Q: What does r²SCAN+rVV10 give for CsRbIn2Br8 (I-4)?
A: The m$_{e}$* is 0.55 m_0.

Q: What does r²SCAN+rVV10 give for PbSn3Te4 (Pm-3m)?
A: The electric field gradient V$_{zz}$ at Pb is 0.00 ×10²¹ V/m², the electric field gradient V$_{zz}$ at Sn is -0.197 ×10²¹ V/m² and the η of the EFG at Sn is 0.00.

Q: What does r2SCAN give for Zn$_{6}$Mg$_{6}$Ca (Immm, orthorhombic)?
A: The V/N is 18.6 Å^3/atom.

Task: estimate the r2SCAN result for Sr3YTi2O9 (P-3m1).
Answer: g(E$_{F}$) 0.30 per eV per atom

Q: What does r²SCAN+U+rVV10 give for FeTlBr$_{3}$ (Pnma, orthorhombic)?
A: The largest local spin moment inside an integration sphere is 3.61 Bohr magnetons, the splitting between spin-up and spin-down bands averaged over the top 1 eV of filled states is 0.006 eV, the average spin splitting in the lowest 1 eV of unoccupied states is 0.002 eV and the energy change from the most favourable altermagnetic order to the most favourable competing order is 0.2 meV per magnetic atom.

Task: estimate the r2SCAN result for La3Pd7Ga4 (C2/m).
Answer: σ$_{abs}$/V for a small spherical nanoparticle in water at λ = 400–700 nm 17 μm²/μm³ and σ$_{abs}$/V for a small spherical nanoparticle in water at λ = 700–1350 nm 6.0 μm²/μm³

Task: estimate the r2SCAN result for Na$_{4}$BrCl$_{3}$ (Pm$\bar{3}$m, cubic).
Answer: n(Br 4p) per atom summed over filled states 5.7, occupied Br 4p band centre relative to the VBM -0.69 eV, n(Cl 3p) per atom summed over filled states 5.8 and occupied Cl 3p band centre relative to the VBM -0.88 eV

Task: estimate the r2SCAN result for WMoNi2P4 (No. 187).
Answer: mean atoms-in-molecules (AIM) charge on W 1.05 e, mean atoms-in-molecules (AIM) charge on Mo 0.91 e, mean atoms-in-molecules (AIM) charge on Ni 0.21 e and mean atoms-in-molecules (AIM) charge on P -0.59 e

Q: What does r2SCAN give for shannonite (Pb$_{2}$O$_{4}$C)?
A: The energy above the convex hull is 0.0 meV/atom, the cohesive energy is 4.96 eV atom⁻¹, the mass per unit volume is 7.23 g/cm3 and the E$_{form}$ (SOC) is -1.361 eV atom⁻¹.
As measured, Pb2O4C (P212121) has a formation enthalpy of -219.7 kcal/mol.

Q: What does r2SCAN give for In$_{3}$Mg$_{2}$Ca (P6$_{3}$/mmc, hexagonal)?
A: The bulk elastic modulus is 40 GPa.

Q: What does r²SCAN+rVV10 give for Eu1 In2 P2 (P6_3/mmc)?
A: The ħω_p is 0.46 eV, the rms Fermi velocity ⟨v_F²⟩^(1/2) is 2.64 ×10⁵ m/s, the bulk resistivity × electron mean free path is 666 ×10⁻¹⁶ Ω m², the ω$_{p}$,min is 0.45 eV, the Drude plasma energy (maximum over directions) is 0.47 eV and the ρ$_{0λ}$ along the best axis is 603 ×10⁻¹⁶ Ω m².

Q: What does r2SCAN give for Mg$_{18}$Ba$_{5}$Si$_{13}$ (P$\bar{6}$2m, hexagonal)?
A: The bulk elastic modulus is 53 GPa.

Q: What does r²SCAN+rVV10 give for C$_{10}$H$_{12}$FeN$_{6}$O$_{2}$PdS$_{4}$ (P$\bar{1}$, triclinic)?
A: The effective hole mass for density of states calculations is 2.5 m_0, the N$_{V}$ (300 K) is 1e+20 cm⁻³ and the splitting between the top valence band and the next same-spin band is 1.30 eV.

Task: estimate the r2SCAN result for SnMg$_{5}$Y$_{6}$ (Cmmm, orthorhombic).
Answer: ħω_p 2.66 eV, rms Fermi velocity ⟨v_F²⟩^(1/2) 2.86 ×10⁵ m/s, bulk resistivity × electron mean free path 21.3 ×10⁻¹⁶ Ω m², ω$_{p}$,min 2.30 eV, Drude plasma energy (maximum over directions) 3.08 eV and ρ$_{0λ}$ along the best axis 16.8 ×10⁻¹⁶ Ω m²

Q: What does r2SCAN give for Cr2Mn (I4/mmm)?
A: The V/N is 13.9 Å^3/atom.

Task: estimate the r2SCAN result for Ti3NbAu2C2 (P3m1).
Answer: mean atoms-in-molecules (AIM) charge on Ti 1.60 e, mean atoms-in-molecules (AIM) charge on Nb 1.39 e, mean atoms-in-molecules (AIM) charge on Au -1.09 e and mean atoms-in-molecules (AIM) charge on C -2.00 e

Task: estimate the r²SCAN+rVV10 result for NpCeSe$_{2}$S (Cmcm, orthorhombic).
Answer: N(E$_{F}$) with SOC 0.10 per eV per atom

Task: estimate the r²SCAN+rVV10 result for Pd$_{3}$Se$_{4}$ (R$\bar{3}$m, rhombohedral).
Answer: palladium 4d density of states at the Fermi energy per eV per palladium atom 0.23 and selenium 4p density of states at the Fermi energy per eV per selenium atom 0.41

Q: What does HSE06 give for W$_{2}$YNaO$_{8}$ (I$\bar{4}$, tetragonal)?
A: The calculated VBM–CBM gap is 5.42 eV.

Q: What does r2SCAN give for Al$_{3}$Mn$_{2}$ (P$\bar{1}$, triclinic)?
A: The magnetic moment per atom is 0.00 μB per atom.

Q: What does r²SCAN+rVV10 give for NiTa$_{2}$Se$_{7}$ (C2/m, monoclinic)?
A: The heat of formation is -0.70 eV atom⁻¹.

Task: estimate the r²SCAN + SOC result for HfGeSe$_{3}$ (Pnma, orthorhombic).
Answer: valence-band spin-splitting energy 0.00 meV, k-linear spin-splitting coefficient of the valence band 0.00 eV Å, SOC-induced conduction-band spin splitting 0.00 meV and spin-splitting parameter α of the conduction band 0.00 eV Å

Q: What does r2SCAN give for AlNi$_{2}$Ti$_{2}$ (P4/mbm, tetragonal)?
A: The calculated VBM–CBM gap is 0.00 eV.

Task: estimate the r2SCAN result for Am$_{2}$(CO$_{3}$)$_{2}$(C$_{2}$O$_{4}$)·2H$_{2}$O (Amm2, orthorhombic).
Answer: calculated smallest direct band-gap energy E$_{g}$,dir 0.40 eV and calculated band-gap energy (incl. SOC) 0.33 eV